Calculated properties

Al₂O₃ (amorphous, 7.2 surface OH per nm²), Si atom (in SiH2; bonded to 2 H, and to O and Al of the surface) of reacted SiH2 (turned into H3OSi (with OH from the slab, on Al)), coverage 0.90 per nm²
functional: HSE06 ΔSCF on r2SCAN+rVV10 geometries
remark: not checked against measurements; one small patch, and a learned potential made the glass; the surface is metastable, as it has a lower form; other products may be lower
ΔBE(Si 2p3/2) vs. gas-phase SiH₂ (reference Si bonded to 2 H): -2.80 eV

α-cristobalite SiO₂(101) surface with 4.9 single silanol groups per nm², Si atom (in a molecule with no bond to the surface; bonded to 2 H and 2 N) of intact adsorbed SiH2(NHtBu)2, coverage 0.61 per nm²
functional: r2SCAN ΔSCF on r2SCAN+rVV10 geometries
remark: not checked against measurements
core-level Si 2p3/2 binding-energy shift (relative to Si bonded to 2 H and 2 N in gaseous SiH2(NHtBu)2): 0.59 eV
initial-state part of the Si 2p3/2 shift (relative to Si bonded to 2 H and 2 N in gaseous SiH2(NHtBu)2): 1.25 eV
final-state (screening) part of the Si 2p3/2 shift (relative to Si bonded to 2 H and 2 N in gaseous SiH2(NHtBu)2): -0.66 eV

O-precovered Ru(0001) (0.25 ML, hcp sites, 2×2), Si atom (in ISi; bonded to I, and to O and Ru of the surface) of reacted SiI4 (split into ISi (on O and Ru) and 3 × I (on Ru)), coverage 0.99 per nm²
functional: r2SCAN ΔSCF on r2SCAN+rVV10 geometries
remark: not checked against measurements; other products may be lower
Si 2p3/2 binding energy shift relative to Si bonded to 4 I in gas-phase SiI₄, with the work function of the adsorbate-free surface added: -3.37 eV
initial-state contribution to ΔCEBE(Si 2p3/2) w.r.t. Si bonded to 4 I in an isolated SiI₄ molecule, with the work function φ of the adsorbate-free slab added: -1.41 eV
screening contribution to the Si 2p3/2 binding energy shift with respect to Si bound to 4 I in gaseous SiI₄, with the work function of the adsorbate-free surface added: -1.96 eV

HfO₂ (amorphous, 6.7 surface OH per nm²), Si atom (in Cl5Si2; bonded to 3 Cl and Si) of reacted Si2Cl6 (split into Cl5Si2 (on O) and Cl (with no bond to the surface)), coverage 0.84 per nm²
functional: r2SCAN ΔSCF on r2SCAN+rVV10 geometries
remark: not checked against measurements; one small patch, and a learned potential made the glass; other products may be lower
Si 2p3/2 binding energy minus that of Si bonded to 3 Cl and Si in gaseous Si₂Cl₆: -1.74 eV
Si 2p3/2 BE shift due to initial-state effects (ref. Si bound to 3 Cl and Si in Si₂Cl₆ vapour): -0.80 eV
final-state contribution to the Si 2p3/2 core-level shift relative to Si bonded to 3 Cl and Si in gas-phase Si₂Cl₆: -0.94 eV